First-principles data

formula  method  remark  ΔE of reaction with adsorbates at infinite separation [eV]
CH<sub>3</sub>CH<sub>2</sub>CH<sub>2</sub>CH<sub>2</sub>(ads) → CH<sub>3</sub>CH<sub>2</sub>CHCH<sub>2</sub>(ads) + H(ads) on the Ru(0001) surface  r²SCAN+rVV10//rev-vdW-DF2  not checked against measurements  -0.63